Simulation summary

Within rev-vdW-DF2//r2SCAN+rVV10, bis(ethylcyclopentadienyl)ruthenium adsorbed on a full inhibitor layer of N,N-dimethylaniline (bound by PhNMe2 → C8H10N* + ½ H2; 1.9 per nm²), less one molecule per cell, on clean (0001) facet of Ru (1.57 nm² of surface per supercell) (remark: not checked against measurements) is found to have an energy of molecular adsorption, with negative values meaning bound of -0.88 eV. H2 adsorbed on a full inhibitor layer of benzotriazole (bound by benzotriazole + OH* → C6H4N3* + H2O; 3.6 per nm²) on amorphous Al2O3 with 7.2 OH per nm² (1.11 nm² cell) was studied in r2SCAN+rVV10 (remark: this method missed its lab check on layers' densities and losses; includes a surface proton's move; one patch of a glass that a learned potential made; the slab has a lower form), where its energy of molecular adsorption, with negative values meaning bound equals -0.18 eV. Within rev-vdW-DF2//r2SCAN+rVV10, tetrakis(dimethylamido)hafnium adsorbed on bare WC(0001), ending in W (0.88 nm² cell) (remark: not checked against measurements) is found to have an energy of molecular adsorption, with negative values meaning bound of -3.59 eV. Within r2SCAN+rVV10, MoO2Cl2 adsorbed on a full inhibitor layer of trimethylamine (bound by NMe3 → C3H8N* + ½ H2; 3.3 per nm²) on clean (110) facet of Mo (1.54 nm² of surface per supercell) (remark: not checked against measurements) is found to have an energy of molecular adsorption, with negative values meaning bound of -4.81 eV.